Compound	Space group	Case	Theory	Result
Ba1 Ca1 Hf2 O6	P4/mmm	under 3 GPa	DFT (r2SCAN)	V/N 14 A^3/atom
C1 Ge4 Sn1	P3m1	-	DFT (PBEsol)	E_f 0.5 eV/atom
Al4 S1 Se2 Te1	-	two-dimensional structure, uniaxially strained in-plane by +4%, normal to a shortest lattice vector	PBE+D3(BJ)	effective mass of electrons 0.55 m_e
As2 In4 P1 Sb1	Pmm2	+1.2% (001) biaxial strain	GFN1-xTB (tight binding)	E(ε) − E(0) 1.163 meV per atom; average in-plane stress (tensile positive) 0.524 GPa
InScAl2N4	P3m1	+2% biaxial strain in the (10-10) plane	rVV10	effective mass of electrons 0.26 m_e
O4 V1 W1	Cmmm	FM spin arrangement	hybrid DFT (HSE06)	theoretical band gap 0.0 eV
Au1 Mn1 Ni2	Pmm2	-	DFT (r2SCAN)	DOS near EF (about ±0.2 eV) 0.700 states/eV per atom; average band velocity magnitude at EF 3.223 10⁵ m/s; spin polarization near the Fermi level -59.47 %; maximum site-projected spin moment 3.879 μB
Ge3Sn	P21/m	+0.8% biaxial strain in the (001) plane	DFT (LDA)	V/N 25 A^3/atom
Ca1 Ga2 P2	P63/mmc	-	PET-OMAD-S (machine-learned potential)	lowest optical phonon frequency at Γ (imaginary shown as negative) 58.52 1/cm
Pt1 S8 Sn1 Zr2	C2/m	biaxially strained by +2.4% in the (100) plane, cell otherwise fixed	DFT (PBE)	E(ε) − E(0) 7.607 meV per atom; average in-plane stress (tensile positive) 2.084 GPa
C2 W1 Zr1	P-6m2	+2.4% (0001) biaxial strain	SevenNet-l3i5 (machine-learned potential)	E(ε) − E(0) 20.51 meV per atom; average in-plane stress (tensile positive) 10.80 GPa
Al4 As1 P2 Sb1	Pmm2	-	SevenNet-l3i5 (machine-learned potential)	lowest optical phonon frequency at Γ (imaginary shown as negative) 75.92 1/cm
ordered GaP0.5As0.5	Pmn21	+1% (001) biaxial strain	DFT (PBEsol)	lowest optical phonon frequency at Γ (imaginary shown as negative) 72.59 1/cm
In1 Se1 Te1 Tl1	Ima2	biaxially strained by +2% in the (010) plane, cell otherwise fixed	rSCAN	theoretical minimum direct band gap 0.862 eV
cubic perovskite barium ruthenate	-	shear strain of +1.5% between the [110] and [001] directions	DFT (PBEsol)	mean nearest-neighbour (NN) spacing 2.152 Å; minimum first-shell distance around Ru 1.990 Å; d_max from Ru to its first coordination shell 1.990 Å
Pb2SeTe	P4/mmm	-	DFT (r2SCAN)	lowest optical phonon frequency at Γ (imaginary shown as negative) -48.94 1/cm